Calculated properties

formula	space group	system	theory	remark	surface energy [J/m2]
Pb3S2Se (100)	C2/m, #12	19.3 Å thick layer	PW91	doubtful: it includes the strain energy of another functional's geometry	0.35